amorphous In-Ge-O (In:Ge = 5:1) was studied in HSE06 hybrid DFT (remark: a learned potential made the glass; not checked against measurements), where its conduction band minimum (CBM) composition, In part equals 43 %, its conduction band minimum (CBM) composition, Ge part equals 4 % and its conduction band minimum (CBM) composition, O part equals 53 %.